DFT results

DFT (PBEsol) gives the band of the rock of CH3 bonded to N (the 2nd highest in wavenumber of 4 such; one mode per cell) at the reacting site after the step SiMe3(NMe2) → SiMe3* + NMe2* on bare AlN(10-10) (0.9 nm² cell) (remark: not checked against measurements; the product may have lower forms; rough, from few k-points) an infrared intensity per cell, sum of the two in-plane polarizations of 0.0 km/mol. DFT (PBEsol) predicts that the band of the antisymmetric Ge-H stretch of GeH3 bonded to Ge (mixed with the antisymmetric Ge-H stretch of GeH3 bonded to Si; 2 modes per cell) at the reacting site after the step Ge2H6(g) → GeH3* + GeH3* (at neighbouring atoms of two dimers in one row (bare Si and bare Ge)) on otherwise H-passivated Si(001)-(2×1) surface (simulation cell of 2.4 nm²) (remark: not checked against measurements; the product may have lower forms) has an out-of-plane IR intensity per cell of 17 km/mol. r2SCAN+rVV10 predicts that the band of the symmetric N-H stretch of weakly hydrogen-bonded NH2 bonded to Si (one mode per cell) at the reacting site after the step N-H* + SiMe3Cl → N-SiMe2Cl* + CH4 on β-Si3N4(0001) with 6.0 NH2 and 6.0 NH per nm² (1.5 nm² cell) (remark: not checked against measurements; the product may have lower forms) has an out-of-plane IR intensity per cell of 5.6 km/mol. rev-vdW-DF2 predicts that the band of the symmetric C-H stretch of CH3 bonded to In (2 modes per cell) at the reacting site after the step O-H* + InMe3 → O-InMe2* + CH4 on α-cristobalite SiO2(101) with 4.9 single silanols per nm² (1.6 nm² cell) (remark: not checked against measurements; the product may have lower forms) has an out-of-plane IR intensity per cell of 2.7 km/mol. rev-vdW-DF2 gives the band of the in-plane vibration of H bonded to three Ru (the lower in wavenumber of 2 such; one mode per cell) at the reacting site before the step Me* + H* → CH4 (earlier: CH4 dissociates at a bond to H) on clean Ru(0001) surface (simulation cell of 1.0 nm²) (remark: not checked against measurements) an out-of-plane IR intensity per cell of 0.3 km/mol. DFT (PBEsol) predicts that the band of the bend of OH bonded to Hf and Zr (mixed with the Hf-O stretch of OH bonded to Hf and Zr; the 3rd highest in wavenumber of 3 such; one mode per cell) at the reacting site after the step O-H* + HfCl4 → O-HfCl3* + HCl on hydroxylated monoclinic ZrO2(-111), with 4.5 bridging OH per nm² (1.3 nm² cell) (remark: not checked against measurements; the product may have lower forms; rough, from few k-points) has an infrared intensity per cell, sum of the two in-plane polarizations of 78 km/mol. rev-vdW-DF2 gives the band of the bend of OH bonded to two Hf (the lower in wavenumber of 2 such; 2 modes per cell) at the reacting site before the step O-H* + SiMe3(NMe2) → O-SiMe3* + HNMe2 on hydroxylated monoclinic HfO2(-111), with 2.3 terminal OH and 2.3 bridging OH per nm² (1.3 nm² cell) (remark: not checked against measurements) an out-of-plane IR intensity per cell of 49 km/mol. rev-vdW-DF2 predicts that the band of the antisymmetric stretch of H bonded to Ge and Si (one mode per cell) at the reacting site after the step SiH3* → SiH* + H2(g) (at two bonded surface atoms (Ge-SiH3 and Ge-H)) on otherwise H-terminated Ge(110) (simulation cell of 1.4 nm²) (remark: not checked against measurements; the product may have lower forms) has an out-of-plane IR intensity per cell of 26 km/mol. DFT (PBEsol) predicts that the band of the bend of OH bonded to two Al (the 3rd highest in wavenumber of 3 such; 2 modes per cell) at the reacting site before the step O-H* + MoF6 → O-MoF5* + HF on (0001)-oriented α-Al2O3 with a hydroxylated surface (15.3 bridging OH sites/nm²) (simulation cell of 1.4 nm²) (remark: not checked against measurements; less sure, as it couples to atoms that were held; rough, from few k-points) has an infrared intensity per cell, sum of the two in-plane polarizations of 1200 km/mol. DFT (PBEsol) gives the band of the bend of SiH bonded to Ge and two Si (mixed with the bend of SiH bonded to two Ge and Si; 2 modes per cell) on Si0.5Ge0.5(100)-(2×1), with one H on each dimer atom (1.2 nm² cell) (remark: not checked against measurements; one random arrangement of the alloy; rough, from few k-points) an infrared intensity per cell, sum of the two in-plane polarizations of 290 km/mol. r2SCAN+rVV10 gives the band of the Si-Si stretch of SiH2 bonded to Si (one mode per cell) at the reacting site after the step Si2H6(g) → Si2H5* + H* (at the two atoms of one dimer (bare Si and bare Si)) on clean Si0.75Ge0.25(001)-2×1 (simulation cell of 2.4 nm²) (remark: not checked against measurements; this method's intensities are noisy on Si and Ge, and weak ones by twofold or more; the product may have lower forms) an out-of-plane IR intensity per cell of 1.2 km/mol.